Simulation summary

When Sc4CSe2S (P2/m) is calculated with r2SCAN meta-GGA, the mean Bader charge (Sc) is 1.67 e, the mean Bader charge (C) is -2.31 e, the mean Bader charge (Se) is -1.40 e and the mean Bader charge (S) is -1.59 e.
When TaVMn2 (Pmma) is calculated with r2SCAN meta-GGA, the mean Bader charge (Ta) is 0.63 e, the mean Bader charge (V) is 0.72 e and the mean Bader charge (Mn) is -0.67 e.
We ran r2SCAN+rVV10 on KTlTe (Pnma) and found that its mean Bader charge (K) is 0.80 e, its mean Bader charge (Tl) is 0.25 e and its mean Bader charge (Te) is -1.04 e.
When Ta4Nb5Rh (P4/mmm) is calculated with r2SCAN meta-GGA, the mean Bader charge (Ta) is -0.06 e, the mean Bader charge (Nb) is 0.30 e and the mean Bader charge (Rh) is -1.25 e.
We ran r2SCAN meta-GGA on Sr2Ti2As2OF2 (I4/mmm) and found that its mean Bader charge (Sr) is 1.61 e, its mean Bader charge (Ti) is 1.55 e, its mean Bader charge (As) is -1.60 e, its mean Bader charge (O) is -1.40 e and its mean Bader charge (F) is -0.87 e.
We ran r2SCAN meta-GGA on V5Mo2Cr (Pbam) and found that its mean Bader charge (V) is 0.45 e, its mean Bader charge (Mo) is -0.92 e and its mean Bader charge (Cr) is -0.39 e.
We ran r2SCAN meta-GGA on Ag2SbTeS4 (C2/c) and found that its mean Bader charge (Ag) is 0.50 e, its mean Bader charge (Sb) is 1.25 e, its mean Bader charge (Te) is 0.77 e and its mean Bader charge (S) is -0.76 e.
When AlI2Cl (Cm) is calculated with r2SCAN+rVV10, the mean Bader charge (Al) is 2.26 e, the mean Bader charge (I) is -0.72 e and the mean Bader charge (Cl) is -0.83 e.